Calculated properties

With r2SCAN, we obtain for W9C (space group Pmmn) a ρ of 18.53 g/cm3, a signed distance to the hull of all other phases (positive above) of 116 meV atom⁻¹, a cohesive energy of 7.85 eV atom⁻¹ and a DOS(EF) of 0.48 per eV per atom. Calculations on CuMgMnPtSe4 (space group P4/nmm) with r²SCAN+rVV10 yield a ρ of 7.29 g/cm3, a signed distance to the hull of all other phases (positive above) of 154 meV atom⁻¹, a cohesive energy of 3.91 eV atom⁻¹ and a DOS(EF) of 0.28 per eV per atom. In the lab, MoS2 (molybdenite, P63/mmc) shows a density of 4.9982 g/cm³ (299 K, X-ray diffraction). Calculations on MoS2 (space group P-6m2) with r²SCAN+D4 yield a ρ of 4.47 g/cm3 and a signed distance to the hull of all other phases (positive above) of 22 meV atom⁻¹. With r²SCAN+rVV10, we obtain for CuTiTeO5 (space group C2/m) a ρ of 5.61 g/cm3, a signed distance to the hull of all other phases (positive above) of 61 meV atom⁻¹ and a cohesive energy of 5.06 eV atom⁻¹. Calculations on barium manganese niobium oxide (BaMnNbO5) (space group P-1) with r²SCAN+U yield a ρ of 5.96 g/cm3. With r²SCAN+rVV10, we obtain for PdAs2S4 (space group P-3m1) a ρ of 4.87 g/cm3, a signed distance to the hull of all other phases (positive above) of 200 meV atom⁻¹, a cohesive energy of 3.33 eV atom⁻¹ and a DOS(EF) of 0.38 per eV per atom. Calculations on yttrium platinum telluride (Y2Pt2Te5) (space group R-3m) with r²SCAN+rVV10 yield a ρ of 7.74 g/cm3, a signed distance to the hull of all other phases (positive above) of 128 meV atom⁻¹, a cohesive energy of 4.70 eV atom⁻¹ and a DOS(EF) of 0.40 per eV per atom. With r²SCAN+U, we obtain for YMnO2(BO3) (space group P212121) a ρ of 4.65 g/cm3 and a signed distance to the hull of all other phases (positive above) of 57 meV atom⁻¹. Calculations on Cu3(BO3)2 (space group P21/c) with r²SCAN+U yield a ρ of 4.94 g/cm3. With r²SCAN+rVV10, we obtain for CaGeTe2 (space group Pm) a ρ of 5.01 g/cm3, a signed distance to the hull of all other phases (positive above) of 47 meV atom⁻¹ and a cohesive energy of 3.77 eV atom⁻¹. With r2SCAN, we obtain for titanium copper silicide (TiCu3Si3) (space group Cmcm) a ρ of 5.99 g/cm3, a signed distance to the hull of all other phases (positive above) of 42 meV atom⁻¹, a cohesive energy of 4.57 eV atom⁻¹ and a DOS(EF) of 0.24 per eV per atom. With r²SCAN+rVV10, we obtain for cobalt gallium vanadium telluride (CoGa2VTe6) (space group P3m1) a ρ of 6.03 g/cm3, a cohesive energy of 3.42 eV atom⁻¹ and a DOS(EF) of 0.177 per eV per atom. Calculations on VMoS4F (space group P1) with r²SCAN+rVV10 yield a ρ of 3.92 g/cm3, a signed distance to the hull of all other phases (positive above) of 100 meV atom⁻¹, a cohesive energy of 4.71 eV atom⁻¹ and a DOS(EF) of 0.14 per eV per atom. Calculations on Te2Se2O3 (space group C2) with r²SCAN+rVV10 yield a ρ of 5.39 g/cm3, a signed distance to the hull of all other phases (positive above) of 126 meV atom⁻¹ and a cohesive energy of 3.31 eV atom⁻¹. With r²SCAN+rVV10, we obtain for magnesium beryllium sulfide (MgBeS2) (space group Pmn21) a ρ of 2.54 g/cm3, a signed distance to the hull of all other phases (positive above) of 33 meV atom⁻¹ and a cohesive energy of 4.40 eV atom⁻¹. With r2SCAN, we obtain for zirconium ruthenium oxide (ZrRuO4) (space group P-1) a ρ of 6.43 g/cm3, a signed distance to the hull of all other phases (positive above) of 62 meV atom⁻¹, a cohesive energy of 6.30 eV atom⁻¹ and a DOS(EF) of 0.22 per eV per atom.